When a neutral Ge vacancy (site 3 of 3) in SnGe7 (R3) (32-atom cell, Ge-rich) is calculated with hybrid DFT (HSE06) (remark: doubtful: it includes the strain energy of another functional's geometry), the formation energy E_f is 1.0 eV.
We ran r2SCAN+D3(BJ)-ATM on a neutral In monovacancy (site 2 of 2) in Sc₄In₂AlN₇ (Cm) (42-atom cell, from the pure elements) and found that its formation energy E_f is 5.4 eV.
We ran DFT (PBEsol) on a neutral Sr monovacancy in SrY₃Zn₄ (P4/mmm) (32-atom cell, from the pure elements) and found that its formation energy E_f is 1.8 eV.
We ran hybrid DFT (HSE06) on a neutral Si monovacancy (site 5 of 6) in Ir₃Ni₅Si₈ (Cm) (32-atom cell, from the pure elements) (remark: doubtful: it includes the strain energy of another functional's geometry) and found that its formation energy E_f is 3.0 eV.
When a neutral Mg vacancy in Mg2Ni3B (R-3m) (24-atom cell, from the pure elements) is calculated with AM05 (remark: doubtful: it includes the strain energy of another functional's geometry), the formation energy E_f is 1.8 eV.
When neutral Mo on the Ta site (next to 4 Se and 2 Te) in ordered TaMoSe₃.₅Te₀.₅ (Pm) (24-atom cell, from the pure elements) is calculated with SevenNet-l3i5 (machine-learned potential) (remark: doubtful: it includes the strain energy of another functional's geometry), the formation energy E_f is 0.3 eV.
When a neutral Mo self-interstitial in K₂Mo₃As₃ (P-6m2) (32-atom cell, from the pure elements) is calculated with DFT (r2SCAN), the formation energy E_f is 2.5 eV.
When a neutral As vacancy (next to 4 Ga) in In3Ga5As8 (Fmm2) (32-atom cell, from the pure elements) is calculated with SevenNet-l3i5 (machine-learned potential), the formation energy E_f is 2.7 eV.
We ran DFT (r2SCAN) on a neutral Ti monovacancy in TiMnO₄ (Cccm) (36-atom cell, from the pure elements) and found that its formation energy E_f is 14.3 eV.
When a neutral As vacancy in Ag2SnAsSe4 (P1) (32-atom cell, from the pure elements) is calculated with optB88-vdW (remark: doubtful: it includes the strain energy of another functional's geometry), the formation energy E_f is 0.7 eV.
When a neutral S monovacancy (site 1 of 4) in KV₅S₈ (C2/m) (28-atom cell, from the pure elements) is calculated with optB88-vdW (remark: doubtful: it includes the strain energy of another functional's geometry), the formation energy E_f is 3.4 eV.
When a neutral I interstitial in K2LaO6I (Fm-3m) (40-atom cell, from the pure elements) is calculated with hybrid DFT (HSE06) (remark: doubtful: it includes the strain energy of another functional's geometry), the formation energy E_f is 7.3 eV.
We ran PET-OMat-S (machine-learned potential) on a neutral Cl monovacancy in Ba₃In₂O₅Cl₂ (I4/mmm) (24-atom cell, from the pure elements) and found that its formation energy E_f is 3.7 eV.
When a neutral Te vacancy (next to 5 La and 1 Sr) in SrLa4Te5 (I4/mmm) (30-atom cell, from the pure elements) is calculated with PET-OMat-S (machine-learned potential), the formation energy E_f is 4.2 eV.
When neutral Zn on the Al site in Ag₄Zn₂Al (Cmmm) (28-atom cell, from the pure elements) is calculated with DFT (PBEsol), the formation energy E_f is 0.2 eV.
When a neutral Sn monovacancy (site 1 of 2) in Fe₃Sn₄ (C2/m) (28-atom cell, Fe-rich) is calculated with hybrid DFT (HSE06) (remark: doubtful: it includes the strain energy of another functional's geometry), the formation energy E_f is 1.6 eV.
When neutral P on the Ga site in ordered Ga₀.₂₅Al₀.₇₅P₀.₂₅As₀.₇₅ (P3m1) (32-atom cell, from the pure elements) is calculated with hybrid DFT (HSE06) (remark: doubtful: it includes the strain energy of another functional's geometry), the formation energy E_f is 2.9 eV.
We ran SOGGA on neutral Zr on the Pd site (site 3 of 4) in Hf₂ZrPd₉ (P4/mmm) (24-atom cell, from the pure elements) (remark: doubtful: it includes the strain energy of another functional's geometry) and found that its formation energy E_f is 1.8 eV.
When a neutral Si monovacancy (site 1 of 3) in Zr₂RhPt₃Si₄ (P-4m2) (40-atom cell, from the pure elements) is calculated with hybrid DFT (HSE06) (remark: doubtful: it includes the strain energy of another functional's geometry), the formation energy E_f is 2.2 eV.
When neutral C on the Si site (next to 1 C) in ordered Sn₀.₅Si₂Ge₁.₅C (Cm) (30-atom cell, from the pure elements) is calculated with optPBE-vdW (remark: doubtful: it includes the strain energy of another functional's geometry), the formation energy E_f is 1.4 eV.
When a neutral Sr self-interstitial in BaSrSiO₄ (P2₁/m) (56-atom cell, from the pure elements) is calculated with optB88-vdW (remark: doubtful: it includes the strain energy of another functional's geometry), the formation energy E_f is 4.7 eV.
We ran DFT (PBEsol) on neutral In on the Ga site (site 3 of 3) in InGa₆As₇ (I-4m2) (28-atom cell, from the pure elements) and found that its formation energy E_f is 0.4 eV.
When a neutral La vacancy in Ca4La (R-3m) (35-atom cell, Ca-rich) is calculated with hybrid DFT (HSE06) (remark: doubtful: it includes the strain energy of another functional's geometry), the formation energy E_f is 1.3 eV.
We ran HSE06+D3(BJ) on a neutral Li interstitial in ordered SnSSe₀.₇₅Te₀.₂₅ (Pm) (24-atom cell, from the pure elements) (remark: doubtful: it includes the strain energy of another functional's geometry) and found that its formation energy E_f is -2.0 eV.